Simulation summary

- a-In-Ga-O (cation ratio In:Ga = 1:2), In atom (neighbours O at 2.04, 2.13, 2.14, 2.23 and 2.23 Å; nearest metal Ga at 2.95 Å; 4.39 Å from the defect) at an O vacancy (charge +1; the missing O was bonded to 1 In and 2 Ga; nearest metals Ga at 1.8 Å, Ga at 1.9 Å, In at 2.0 Å, Ga at 3.0 Å and Ga at 3.3 Å): LAK on r²SCAN geometries (remark: not checked against measurements; a learned potential made the glass; the isotropic part lacks core polarization; this form is never the stable one in HSE06) isotropic hyperfine parameter a for In-115 143 MHz, ¹¹⁵In A-tensor principal value (smallest by absolute value) 141 MHz, middle eigenvalue of the In-115 hyperfine matrix (ordered by magnitude) 141 MHz, strongest principal hyperfine coupling to the indium-115 nucleus 147 MHz
- wurtzite Al0.67Sc0.33N with Gd on 8.33% of the cation sites, stress-free, one quasi-random Al28Sc16Gd4N48 cell, single domain: DFT-PBEsol (remark: not checked against measurements) piezoelectric stress coefficient e33 2.67 C/m2, piezoelectric stress coefficient e31 -0.73 C/m2, piezoelectric stress coefficient e15 -0.29 C/m2, effective e31 of a clamped film -2.65 C/m2
- gas-phase reaction Hf(nBu)Cl3 → HfCl3 + nBu: ωB97M(2)//PBE0-D3(BJ) (remark: not checked against measurements) bond-breaking enthalpy at 298 K 312.0 kJ/mol
- one adsorbed In atom on the bare (110) surface of InP: r²SCAN+rVV10 d_TS(ad–P), shortest, lowest-barrier hop 2.83 Å, perpendicular height at the transition state for the most favourable hop, referenced to the clean surface's highest atom 1.47 Å, net Bader charge at the saddle point of the lowest-energy hopping path 0.39 e, adatom local spin magnetic moment, magnitude, by Hirshfeld analysis at the saddle of the minimum-barrier hop 0.40 μB
- polar orthorhombic zirconia, Ptᵢ center: r²SCAN with HSE06 band edges (remark: a lower state may be missing; spin-orbit coupling matters here, and is left out; less sure for a partly filled d or f shell; the host's gap may be too narrow) (2+/0) transition level above the valence band 2.93 eV, (2+/0) transition level below the conduction band 2.57 eV
- a 5-atom Al cluster on Ir(111), lowest heaped or upright form: r²SCAN+rVV10 shortest Al-Al distance in the cluster 2.52 Å, nearest-neighbor distance to a surface Ir atom 2.39 Å, Σm_Hirshfeld over the cluster atoms (spin only) 0.0 μB, E_adh (vs. isolated cluster at its as-adsorbed geometry, positive if bound) 14.32 eV
- hexagonal AgMgLa (P6̄2m, No. 189), r2SCAN-relaxed structure: HSE06 + Boltzmann transport with a constant mean free path (remark: the same calculation in r2SCAN missed its lab check) 295 K ordinary Hall coeff. (low field, B along a, − for electrons, + for holes) 0.466 ×10⁻¹⁰ m³/C, low-field ordinary Hall coeff. (295 K, B ∥ c, n-type negative) 7.53 ×10⁻¹⁰ m³/C, ordinary ⟨R_H⟩ (295 K, B → 0, orientation average) 2.82 ×10⁻¹⁰ m³/C
- antipolar orthorhombic Hf₀.₅Zr₀.₅O₂ (Pbca) with 6.25 cat.% Gd, 6.25 cat.% Sc and charge-compensating oxygen vacancies (3.12% of O sites), stress-free, Hf₁₄Zr₁₄Gd₂Sc₂O₆₂ SQS supercell, one configuration: r²SCAN+rVV10 (remark: not checked against measurements; 4f levels left out) calculated band gap E_g (counting any defect levels) 4.2 eV
- interstitial H in amorphous In-Zn oxide (In:Zn = 2:1), charge +1, as a hydroxyl whose O is bonded to Zn at 1.99 Å, In at 2.30 Å, In at 2.46 Å, with the next O 1.99 Å from H: DFT (r2SCAN) (remark: a learned potential made the glass; this method's wavenumbers just missed their lab check) O-H stretching frequency in the harmonic approximation 3394 1/cm, d_O-H 0.983 Å, q_Bader(H) 0.59 e
- Al,Si-codoped polar orthorhombic (Pca2_1) HfO₂ with Al on 6.25% and Si on 3.12% of the cation sites and compensating vacancies on 1.56% of the O sites, stress-free, Hf₂₉Al₂SiO₆₃ SQS supercell, one configuration: r²SCAN+rVV10 calculated density 9.960 g/cm3, effective polar phonon wavenumber 271 1/cm
- gas-phase dissociative ionization e⁻ + LaH(NHMe)2 → LaH(NHMe) + NHMe⁺ (rearranged) + 2 e⁻: B2GP-PLYP-D3(BJ)//ωB97X-D3(BJ) (remark: not checked against measurements) thermochemical onset at 0 K 9.72 eV
- vapor-phase elimination of atomic H from GeHF to give GeF: PBE0-D3(BJ)//ωB97X-D3(BJ) (remark: not checked against measurements) bond dissociation energy at 0 K 2.71 eV
- CH₃CH(CH₃)NC(CH₃)NC(CH₃)CH₃* → CH₃CH(CH₃)NC(CH₃)NC(CH₂)CH₃* + H* on Co/Si-terminated CoSi(100): harmonic transition-state theory on RPBE//rev-vdW-DF2 log10(k_f/s⁻¹) at 200 °C 11.1, log10(k_f/s⁻¹) at 300 °C 11.4, log10(k_f/s⁻¹) at 400 °C 11.7, log10 of the reverse reaction rate per site in s⁻¹ at unit coverages and 300 °C 7.7, log10 of the reaction probability per incident gas molecule at 300 °C -4.7
- organosilicate glass (SiCOH) with CH3/Si = 2/3 (Si₂₇C₁₈O₄₅H₅₄ model), reaction Si-O + HF → Si-F + H-O of one molecule with one Si-O bond, transition state for one representative 1.63 Å bond, attacked Si coordinated to 3 O and 1 C, leaving O coordinated to 2 Si at 145° to that bond: r²SCAN+rVV10 (remark: the glass is a bond-switching model) Bader atomic charge Q of the attacked silicon centre 3.13 e, Bader charge of the leaving oxygen -1.55 e, QTAIM charge of the molecule's F atom -0.83 e, transferred-H Bader charge 0.68 e
- SiHF_ads → SiH_ads + F_ads on silicon-terminated CoSi₂(111): RPBE//rev-vdW-DF2 E_a from the adsorbed reactant 1.04 eV
- Sr2Bi3 (Pnna), r2SCAN structure, axes c < b < a: HSE06 + Boltzmann transport with a constant mean free path (remark: the same calculation in r2SCAN missed its lab check; without dispersion, so weakly bound layers or chains may lie too far apart; so anisotropic that a polycrystal's value can lie far from the mean) 295 K ordinary Hall coeff. (low field, B along a, − for electrons, + for holes) 1.70 ×10⁻¹⁰ m³/C, weak-field ordinary Hall coefficient at 295 K with the magnetic field along the b axis -11.8 ×10⁻¹⁰ m³/C, low-field ordinary Hall coeff. (295 K, B ∥ c, n-type negative) -10.0 ×10⁻¹⁰ m³/C, ordinary ⟨R_H⟩ (295 K, B → 0, orientation average) -6.72 ×10⁻¹⁰ m³/C
- amorphous In-Ga-Zn oxide (In:Ga:Zn = 1:3:6), O atom (bonded to 2 Ga and 1 Zn; 3.43 Å from the defect) at an O vacancy holding one H (charge +1; as H on metal; the missing O was bonded to 1 Ga and 3 Zn; nearest metals Zn at 1.7 Å, Zn at 1.9 Å, Zn at 2.2 Å, Ga at 2.9 Å and Zn at 2.9 Å): HSE06 on r²SCAN geometries (remark: such values missed their lab check; a learned potential made the glass) ¹⁷O quadrupolar coupling constant C_Q 4.63 MHz
- monoclinic HfZrO₄ (HZO) (P2₁, No. 4), Cᵢ center, alloy with ordered site occupancies: DFT (r2SCAN) Q_Bader(C), q = +4 2.31 e, Q_Bader(C), q = +2 1.14 e, Q_Bader(C), q = +1 0.56 e, Q_Bader(C), q = 0 0.06 e, Q_Bader(C), q = -1 -0.42 e, Q_Bader(C), q = -2 -0.95 e
- amorphous indium gallium zinc oxide with an atomic ratio of In:Ga:Zn = 1:2:1, In atom (bonded to 5 O and 1 H; to 5 O without the defect; 1.95 Å from the defect) at an O vacancy holding two H (charge +2; as one H on metal and a hydroxyl; the missing O was bonded to 1 In, 2 Ga and 1 Zn; nearest metals Zn at 1.8 Å, In at 2.0 Å, Ga at 2.4 Å, Ga at 2.8 Å and Ga at 3.2 Å): DFT (r2SCAN) (remark: not checked against measurements; a learned potential made the glass; includes a lasting rearrangement of the glass; without the cell's charged background, about 0.2 eV higher per unit of positive charge; with the core hole its sign may differ) initial-state In 1s core-level binding energy shift relative to the In average in the defect-free film 0.41 eV, initial-state indium 1s core-electron binding energy minus that of the same atom without the defect 0.12 eV
- free-standing brookite TiO₂(210) slab with 3 cation layers, bare slab, Miller indices for a 9.2 × 5.4 × 5.1 Å cell: one-shot HSE06 on r²SCAN+rVV10 orbitals and geometries (remark: not checked against measurements; the k-mesh can miss a band edge) ionisation potential averaged over the two faces 8.35 eV
- AlN (aluminum nitride), (Si_Al + Si_Al) complex, lowest-energy structure taken separately for each charge: DD-r²SCAN (remark: not checked against measurements) algebraically smallest eigenvalue of P_ij, the elastic dipole tensor, in the 0 charge state (positive if the crystal expands) -5.0 eV, second-largest principal component of the elastic dipole tensor for charge state 0 (positive if the defect expands the lattice) -0.7 eV, P_1 in the 0 charge state (elastic dipole principal values ordered P_1 ≥ P_2 ≥ P_3, positive for dilatation of the crystal) 7.9 eV
- Ge (Fd-3m) with B on 0.463% of the Ge sites (2.0×10²⁰ cm⁻³), periodic array of neutral dopants, at the undoped r2SCAN lattice, no spin-orbit coupling, conduction band edge taken at L: LAK on r²SCAN geometries (remark: not checked against measurements) valence band maximum relative to the Fermi level 0.149 eV, Fermi level position below the conduction band minimum 0.892 eV
- dissociative electron attachment to gas-phase As(NH₂) giving NH₂⁻ and As: PBE0-D3(BJ)//ωB97X-D3(BJ) (remark: not checked against measurements; a ground state's spin is unsure) thermochemical onset at 0 K 2.10 eV
- Ge(100)-(2×1) with coadsorbed OH and H (one pair per dimer, all OH along one edge of the dimer row), band of the rock of CH3 bonded to Si (mixed with the antisymmetric Si-C stretch of CH3 bonded to Si; the 3rd highest in wavenumber of 3 such; 3 modes per cell) at the reacting site after the step O-H* + SiMe3(NMe2) → O-SiMe3* + HNMe2, slab model with a cell area of 1.3 nm²: rev-vdW-DF2 (remark: not checked against measurements; the product may have lower forms) infrared intensity per cell for polarization perpendicular to the surface 0.9 km/mol
- one Bi interstitial in organosilicate glass (SiCOH) with one CH3 per Si, -1 charge state, Fermi level at the middle of the gap, averaged over supercells using the most stable site in each: DFT (r2SCAN) (remark: not checked against measurements; the glass is a bond-switching model) formation energy with μ_Bi = E(bulk Bi) 3.90 eV, solution energy with a gas-phase Bi atom as reference 1.62 eV
- 180° domain wall lying on (101̄0) in R3c LiTaO₃, X-wall configuration, biaxial strain η = +3% in the plane perpendicular to the spontaneous polarization: DFT (r2SCAN) (remark: not checked against measurements) wall energy 77.7 mJ/m², ΔE‡ for a one-step displacement of the whole domain wall, per wall area 7.5 mJ/m², polarization change from one side of the DW to the other 112.2 μC/cm2
- a-In-Ga-O (cation ratio In:Ga = 3:1), In atom (bonded to 6 O at 2.10 to 2.41 Å) (the higher in coupling of 2 such), undefected host, quenched structure no. 4: r²SCAN with semicore states (remark: such values missed their lab check, which had only other elements; a learned potential made the glass) ¹¹⁵In quadrupole coupling C_Q (eQV_zz/h) 168 MHz
- the gas-phase reaction SbH2(NH2) → SbH + NH3: r²SCAN-D4//PBE0-D3(BJ) (remark: not checked against measurements) ΔH_rxn at 298 K 64.6 kJ/mol
- 2L SnS₂ with antiparallel AbC-AcB stacking order, +4% in-plane biaxial strain, sites labeled bottom to top, uppercase for anions and lowercase for cations: HSE06 on r²SCAN+rVV10 geometries (remark: not checked against measurements) ΔV (electrostatic potential averaged over atomic sites, top layer − bottom layer) 12.0 mV
- reaction Ru(acac)3(g) + 3/2 SiH4(g) → Ru(s) + 3/2 SiH3OC(CH3)(CHC(CH3)(O))(g) + 3 C2H4(g) + 3/2 CO2(g), acac: acetylacetonate: rev-vdW-DF2 (remark: this method missed its lab check, putting depositions too far uphill) ZPE-uncorrected reaction energy (electronic energies only) 0.69 eV, reaction free energy at 200 °C with each gas at 1 bar -2.20 eV, reaction free energy at 300 °C with each gas at 1 bar -2.77 eV, reaction free energy at 400 °C with each gas at 1 bar -3.34 eV
- one N atom replacing one O atom in amorphous In-Ga-Zn oxide (In:Ga:Zn atomic ratio 4:1:1), where the host O had bonds of 1.98 Å to Ga and 2.11, 2.23 and 2.43 Å to In, Fermi level at the bottom of the conduction band, with respect to 1/2 N₂ and 1/2 O₂: DD-PBE0 (remark: a learned potential made the glass; not checked against measurements, and a related check on crystals missed; a single hole may be bound too weakly; one site in one model) charged-state formation energy (q = 0) 5.13 eV
- transition state 2 for aqueous-phase rupture of the Ge–Si bond by H₂O in a GeH(GeH₃)₂-SiH₃ cluster representing SiGe, 3 further explicit waters, in pure water, direct path with no adduct; at this point: 2 H transfers: ωB97M-V/SMD//B3LYP-D4 IAO-derived charge of the germanium center 0.55 e, q_IAO(leaving Si) -0.17 e